Computed values

Crystal & Symmetry & Functional & Mean plasma frequency [eV] \\
\hline
Y$_3$P & Pnma, #62 & r2SCAN, from the Fermi surface & 1.16 \\